crystal & symmetry & case & functional & remark & calculated band gap [eV] & experiment \\
\hline
Ta₂Te₃ & P2₁/m & two-dimensional crystal, 2 layers & SCAN+rVV10 & - & 0.00 & - \\
CoCu2Al8 & C2/m & (001) surface, 9.9 Å film & HSEsol & - & 0.00 & - \\
AgCl & R3m & - & HSE06 & - & 2.58 & AgCl (Fm-3m): band gap = 3.2 eV (indirect) \\
(101̄1)-oriented Pt₂NiSi₄ surface & R3̄m & 9.7 Å film & HSE12s & - & 0.00 & - \\
(010)-oriented Hf₂Mo₃Si₄ surface & P2₁/c & 13.4 Å film & HSEsol & - & 0.00 & - \\
Rb2SiH5F & I4mm & (100) surface, 11.4 Å film & LDA & - & 2.30 & - \\
(101)-oriented Zr₄ZnSb surface & P4/mcc & 6.5 Å film & SG4 & - & 0.00 & - \\
NbW4S10 & Cm & sheet, 1 layer & r2SCAN & - & 0.00 & - \\
YHfP2 & R-3m & - & HSE06 & - & 0.00 & - \\
AsP3 & R3m & - & BEEF-vdW & - & 0.00 & - \\
(010)-oriented ordered Sr₀.₂Ca₀.₈O surface & C2/m & 5.1 Å film & LDA & - & 1.46 & - \\
Sc₃Au₃ZnSn₂ & Amm2 & - & HSE06 & - & 0.00 & - \\
BaPb3Ca4Te8 & I4/mmm & - & GLLB-SC & - & 2.17 & - \\
(101)-oriented HfTaGe surface & P4/nmm & 10.2 Å film & HSE06 & - & 0.00 & - \\
(100)-oriented SrAu₂SnS₄ surface & I222 & 16.2 Å film & HSE06 & - & 2.01 & - \\
InVO₄ & I4₁/a & - & DD-r2SCANH & - & 3.45 & - \\
TaCo₂Ni & - & slab model of the (0001) surface, about 12 Å thick (on the ordered crystal's own axes), with Ir for the outermost Co & HSE06 & - & 0.00 & - \\
(100)-oriented Pt₄CuGa surface & C2/m & 11.0 Å film & optPBE-vdW & - & 0.00 & - \\
Sn2NiF6 & P-3 & - & HSE06 & - & 4.60 & - \\
BaPdO₃ & C2/m & - & PBEsol & - & 1.44 & - \\
(112̄0)-oriented TiCrAlC surface & P6̄m2 & 5.8 Å film & HSE06 & - & 0.00 & - \\
(111)-oriented Ti₆CSb₂ surface & Fm3̄m & 14.3 Å film & LDA & - & 0.00 & - \\
Y₄Ru₂Ag & - & slab model of the (0001) surface, about 8 Å thick (on the ordered crystal's own axes), with Gd for the outermost Y & HSE06 & - & 0.00 & - \\
(100)-oriented Ni₄ZnO₅ surface & C2/m & 12.8 Å film & HSE06 & not the ground state; doubtful & 0.95 & - \\